PBEsol run on Pu4As3P (space group Pm-3m), +1.5% biaxial strain in the (001) plane finished: electronic density of states near the Fermi level (within about 0.2 eV) = 3.656 states/eV per atom, spin polarization near the Fermi level = 98.12 %, maximum atom-resolved spin moment = 4.649 μ_B, energy relative to the unstrained structure = 8.022 meV atom⁻¹, average in-plane normal stress (+ tensile, − compressive) = 3.344 GPa
HSE06 run on PbCd₃Te₄ (space group Pm3̄m) finished: electronic density of states near the Fermi level (within about 0.2 eV) = 0.168 states/eV per atom
LDA run on Sn₄CSi₃ (space group Amm2), -0.5% biaxial strain parallel to (001) finished: electronic density of states near the Fermi level (within about 0.2 eV) = 0.097 states/eV per atom
optB86b-vdW run on Re₂MoB₄ (space group Immm) finished: electronic density of states near the Fermi level (within about 0.2 eV) = 0.513 states/eV per atom
r2SCAN run on RuTi2O6 (space group P312) finished: electronic density of states near the Fermi level (within about 0.2 eV) = 0.296 states/eV per atom, spin polarization near the Fermi level = -99.85 %, maximum atom-resolved spin moment = 1.365 μ_B
PBEsol run on Cr₃V₃Sb₂ (space group R32), external pressure of 10 GPa finished: electronic density of states near the Fermi level (within about 0.2 eV) = 0.741 states/eV per atom
r2SCAN+rVV10 run on GaNi₅P (space group P4/mmm), +1.6% biaxial strain parallel to (100), zero out-of-plane strain finished: electronic density of states near the Fermi level (within about 0.2 eV) = 0.177 states/eV per atom, energy relative to the unstrained structure = 8.165 meV atom⁻¹, average in-plane normal stress (+ tensile, − compressive) = 6.995 GPa
BEEF-vdW run on PtCu6In (space group P-6m2), at 10 GPa finished: electronic density of states near the Fermi level (within about 0.2 eV) = 0.334 states/eV per atom